DFT results

When In1 La1 N1 (space group P4/nmm) is calculated with HSE06 (remark: doubtful), the density of states N(E) averaged over approximately E$_{F}$ ± 0.2 eV is 0.732 states/eV per atom. When Ag2 Cd1 Ge1 S4 (space group I$\bar{4}$2m) (+1% [100] uniaxial strain) is calculated with GGA-PBEsol, the lowest optical-branch frequency at the BZ center (negative for an imaginary mode) is 35.60 cm^-1. When Rh1 V2 W1 (space group P4/mmm) is calculated with vdW-DF-cx, the E$_{f}$ is -0.2 eV per atom. We ran GGA-PBEsol on Nb1 Ru3 Ti2 (space group P4/mmm) and found that its lowest optical-branch frequency at the BZ center (negative for an imaginary mode) is 105.3 cm^-1. When In3AlNP3 (space group Cm) (+3.6% shear strain between [001] and [010]) is calculated with GGA-PBEsol (remark: without LO-TO splitting), the highest optical phonon frequency at Γ is 479 cm^-1. We ran PET-MAD-S 1.6 (machine-learned potential) on In5PAs2Sb2 (space group Imm2) and found that its lowest optical-branch frequency at the BZ center (negative for an imaginary mode) is 39.71 cm^-1. When Ag1 Al1 Mg2 Te4 (space group I$\bar{4}$2m) is calculated with GGA-PBEsol (remark: without LO-TO splitting), the highest optical phonon frequency at Γ is 304 cm^-1. We ran optPBE-vdW on Ge3 Nb2 (space group I4/mmm) and found that its density of states N(E) averaged over approximately E$_{F}$ ± 0.2 eV is 0.549 states/eV per atom. We ran SevenNet-0 (machine-learned potential) on Ga1 Mn1 Si1 (space group I4/mmm) and found that its atomic volume is 14 A^3/atom. When Ge6 Si3 Sn7 (space group Pm) is calculated with GGA-PBEsol, the calculated energy gap is 0.0 eV. We ran GGA-PBEsol on Cu2 Ge1 Mg1 Te4 (space group I$\bar{4}$2m) and found that its E$_{f}$ is -0.2 eV per atom. When Au5 Ta1 (space group P4/mmm) is calculated with GGA-PBEsol, the atomic volume is 17 A^3/atom. When Br6 Mg1 Th1 (space group P$\bar{3}$1m) is calculated with HSE06+D3(BJ), the atomic volume is 33 A^3/atom. We ran PBEsol+D3 on Al1 Cu2 (space group C2/m) (constrained to the Ag$_{2}$Al lattice) and found that its density of states N(E) averaged over approximately E$_{F}$ ± 0.2 eV is 0.344 states/eV per atom. We ran GGA-PBEsol on H2 Lu2 Se1 Te1 (space group P$\bar{6}$m2) (periodic 2/2 multilayer) (remark: doubtful) and found that its static dielectric constant ε$_{0}$ is 16. When Ag2 Ga2 S3 Te1 (space group C2) (+1.5% (001) biaxial strain) is calculated with HSE06, the lowest optical-branch frequency at the BZ center (negative for an imaginary mode) is 36.86 cm^-1.